crystal, space group, functional, remark, formation energy [eV/atom]
In1 Sb1 Te4, Cmmm, PBEsol, -, 0.15
Al1 Bi1 Ga1 N1, Pmm2, PBEsol, -, -0.09
Pb2FeNbO6, P4/mmm, r2SCAN, doubtful: it includes the strain energy of another functional's geometry, -1.92
Ge7 Si4 Sn1, P3m1, PET-MAD-S 1.6 (machine-learned potential), -, 0.07
Hf1 Pt1 Se4, P2/m, r²SCAN+rVV10, doubtful: it includes the strain energy of another functional's geometry, -0.91
tungsten monophosphide, P6_3mc, PET-OMat-S (machine-learned potential), -, 0.08
K1 La1 O6 Zr2, I-42m, PBEsol+D3(BJ), -, -3.31
Bi1 O6 Sr2 Ta1, R-3, LDA, -, -2.92